VIr3 [I4/mmm, #139], (100)-oriented surface, film 5.7 angstroms in thickness by DFT-PBEsol → DOS within ~0.2 eV of E_F 1.329 states/eV per atom
TiMo2TaS8 [Pmm2, #25], neutral vacant molybdenum site (site 2 of 2), 24-site supercell, all Δμ = 0 relative to the elemental phases by DFT (r2SCAN) (remark: doubtful: it includes the strain energy of another functional's geometry) → formation energy E_f 5.59 eV
Si3N4, (0001) surface slab, thickness ≈ 7 Å by DFT (r2SCAN) → E_vac − E_CBM 3.61 eV
Sc4AlRu3 [Im-3m, #229] by PET-OMat-S (machine-learned potential) → Voigt–Reuss–Hill shear modulus 57.92 GPa, E_Hill 150.0 GPa, highest Gamma-point phonon wavenumber of the calculated cell 372.2 cm⁻¹, enthalpy of mixing ΔH_mix from the Pm-3m end members ScRu and ScAl -39.03 meV/atom, ν_VRH 0.295, polycrystalline longitudinal sound velocity 5.673 km s⁻¹